First-principles data

LDA gives hexagonal TaNb2C3 in P-6m2, no. 187 a D(E) averaged from about 0.2 eV below to about 0.2 eV above EF of 0.785 states/eV per atom.
PBE+D3(BJ) gives rhombohedral Ga2TeSe in R3m, no. 160 (at a pressure of 4 GPa) (remark: without LO-TO splitting) an ω_max(Γ) of 312 1/cm.
PBE predicts that rhombohedral HfZr2NbO8 in R-3m, no. 166 (at a pressure of 2.5 GPa) (remark: doubtful) has a D(E) averaged from about 0.4 eV below to about 0.4 eV above EF of 0.316 states/eV per atom.
SCAN predicts that tetragonal CSiO4 in I-4, no. 82 has an electron band mass of 0.54 m₀.
LDA gives a freestanding sheet of WReS4 (uniaxially strained in-plane by +1%, normal to a shortest lattice vector) a lateral strain ε_lat (in-plane) of -0.198 %.
BLYP gives orthorhombic TiNiGe in Pnma, no. 62 (under biaxial strain of -1.2% in the (010) plane) an atomic volume of 14 A^3/atom.
PBE predicts that orthorhombic ZrP2S6 in Fdd2, no. 43 (under biaxial strain of +2.4% in the (100) plane) has a calculated smallest valence-to-conduction band gap at the same k-point of 2.007 eV.
MACE-MPA-0 (machine-learned potential) gives rhombohedral FeLa2BiO6 in R-3, no. 148 (uniaxial ε_[1-100] = +1.6%, ε⊥ = 0) an energy difference ΔE with respect to the unstrained lattice of 2.250 meV/atom and a uniaxial normal stress (compression negative) of 3.021 GPa.
optB86b-vdW gives hexagonal WAsBr in P-6m2, no. 187 an atomic volume of 20 A^3/atom.
WC gives tetragonal Sc2BN3 in I4/mmm, no. 139 an atomic volume of 10 A^3/atom.
PBEsol gives trigonal Cd3ZnSe4 in P3m1, no. 156 a hole effective mass mh* harmonically averaged over directions of 0.174 m₀.
GFN1-xTB (tight binding) predicts that monoclinic Ga2O3 (+3.38% shear, axes [001] and [010]) has an energy difference ΔE with respect to the unstrained lattice of 0.070 meV/atom and a tangential stress of -0.015 GPa.